Computed values

Calculations on the reaction [C8H17S]* + MoO2Cl2 → Cl* + [C8H17S]MoO2Cl at a full inhibitor layer of 1-octanethiol (bound by OctSH + OH* → C8H17S* + H2O; 4.5 per nm²) on amorphous Al2O3 with 7.2 OH per nm² (1.11 nm² cell) with r²SCAN+rVV10 (remark: one patch of a glass that a learned potential made; the slab has a lower form) yield a q$_B$(reacting Al, TS) from Bader charge analysis of 2.55 e, a q$_B$(reacting S, TS) from Bader charge analysis of -0.61 e, a q$_B$(reacting Mo, TS) from Bader charge analysis of 2.40 e and a q$_B$(reacting Cl, TS) from Bader charge analysis of -0.66 e.
With r²SCAN+rVV10, we obtain for the ligand transfer F* + SiHCl(CH3)2 → Cl* + SiHF(CH3)2, which hands Cl to a top Al atom (originally bonded to 5 F) on amorphous form of AlF$_3$ (1.39 nm² supercell) (remark: one site of one small amorphous model) a Bader charge of the reacting Al atom in the activated complex of 2.63 e, a Bader charge of the reacting F atom in the activated complex of -0.90 e, a Bader charge of the reacting Si atom in the activated complex of 2.91 e and a Bader charge of the reacting Cl atom in the activated complex of -0.77 e.
Calculations on the reaction O-AlCl2* + H2O + H2O → O-AlCl(OH)* + HCl + H2O (co-reactant's ligand exchange; following O-H* + AlCl3 → O-AlCl2* + HCl; the grafted Al is bonded to one O and one OH of the surface) on low-cristobalite SiO$_2$(101) with 4.9 single silanol groups per square nanometre (1.63 nm² supercell) with r²SCAN+rVV10 (remark: the saddle covers only part of the step) yield a net charge of the reacting Al atom from Bader analysis of the transition state of 2.57 e and a net charge of the reacting Cl atom from Bader analysis of the transition state of -0.73 e.
With r²SCAN+rVV10, we obtain for the reaction Hf(NMe2)4 → C8H23HfN4* + H* (by C-H scission; Hf(NMe2)4 = tetrakis(dimethylamido)hafnium) at a full inhibitor layer of aniline (bound by aniline → C6H6N* + ½ H2; 4.3 per nm²) on bare NiAl(110) slab (surface cell area 0.92 nm²) (remark: an unconfirmed saddle; the inhibitors move aside, over an unknown barrier) a q$_B$(reacting Al, TS) from Bader charge analysis of 2.01 e, a q$_B$(reacting C, TS) from Bader charge analysis of 0.52 e and a q$_B$(reacting H, TS) from Bader charge analysis of -0.15 e.